HSE06 hybrid DFT run on BaSr2(PO4)2 (R-3m) finished: atomic volume = 13 A^3/atom
r2SCAN+rVV10 run on Sb3 Sc10 Sn3 (No. 189) finished: net magnetic moment μ = 0.0 μB/atom
r2SCAN+rVV10 run on Sc4Ga2N (I4/mmm) finished: calculated band gap = 0.0 eV
r2SCAN meta-GGA run on La1 O6 Sb1 Sr2 (No. 14) finished: ΔHf = -2.9 eV per atom
r2SCAN meta-GGA run on FeNi4Pt4 (I4/mmm), (110) surface finished: surface energy γ = 2.0 J m⁻²
r2SCAN meta-GGA run on Sn1 W31 (No. 225) finished: atomic volume = 16 A^3/atom
DD-r2SCANH with spin-orbit coupling run on ordered Mg0.75Hg0.25S (No. 215) finished: calculated band gap = 3.7 eV
r2SCAN meta-GGA run on Ce2Mo2C3 (C2/m), (31-1) surface (remark: on (31−1), next to Ce and Mo) finished: final-state energy for H2 dissociation onto adjacent sites (r2SCAN) = -1.74 eV
r2SCAN meta-GGA run on Al3 C3 Y1 (No. 194) finished: mass per unit volume = 3.91 g/cm^3, energy relative to competing phases = -79 meV/atom, E_coh = 5.82 eV per atom
DFT (PBEsol) run on Ag9 Sr1 Zn2 (No. 141), (211) surface finished: surface energy γ = 1.0 J m⁻²
r2SCAN meta-GGA run on Zn2Sn2As3N (C2), interstitial He finished: E_bind (single He interstitial) = -0.94 eV, ΔV_rel(He_i) = 5.0 Å^3, change in total magnetic moment of the cell on adding one He atom = 0.00 μ_B
r2SCAN meta-GGA run on MoNiP (P-62m), (10-10) surface, no spin finished: WF = 4.2 eV
r2SCAN+rVV10 run on Ca1 Pb3 Te4 (No. 65), neutral Pb vacancy (V(Pb)) finished: change in net spin moment caused by a single vacancy = 0.00 μ_B
a fit to the RPA's screening (on r2SCAN's bands) run on CaCd4O5 (P-6m2) finished: inverse screening length μ = 1.32 Å⁻¹
r2SCAN meta-GGA run on Mg1 Na1 Sb1 (No. 129) finished: mass per unit volume = 3.43 g/cm^3, energy relative to competing phases = -119 meV/atom, E_coh = 2.44 eV per atom
r2SCAN, against HSE06's band edges run on Be2 Cd1 Se3 (No. 43), Cl in an interstitial position (Cl(i)) finished: acceptor energy level EA measured from the top of the valence band = 1.60 eV, deepest defect level measured from the nearest band edge = 1.60 eV
r2SCAN meta-GGA run on chalcostibite CuSbS2, (015) surface finished: surface energy γ = 0.3 J m⁻²
r2SCAN meta-GGA run on Al5 Co1 Gd1 (No. 123) finished: B0 = 98 GPa
r2SCAN meta-GGA run on TiNbSbO6 (Pna21) finished: ΔHf = -2.6 eV per atom
r2SCAN+rVV10 run on H1 P8 Zr24 (No. 3) finished: mass per unit volume = 6.44 g/cm^3, energy relative to competing phases = 3 meV/atom, E_coh = 6.24 eV per atom, DOS(EF) = 0.67 per eV per atom
r2SCAN+rVV10 run on K2AgBiCl6 (Fm-3m), (111) surface (remark: perhaps lowered by a distortion) finished: surface energy γ = 0.2 J m⁻²
r2SCAN meta-GGA run on perovskite CaFeO3 (No. 62) finished: mass per unit volume = 4.54 g/cm^3, energy relative to competing phases = -27 meV/atom, E_coh = 5.33 eV per atom, DOS(EF) = 0.18 per eV per atom
r2SCAN meta-GGA run on Ag4 Ga1 Zn1 (No. 62) finished: B0 = 102 GPa
the study of a defect (r2SCAN, against HSE06's band edges) run on Ag3 P1 S4 (No. 31), H in an interstitial position (H(i)) finished: defect formation energy at mid-gap under the most favorable growth conditions = 1.53 eV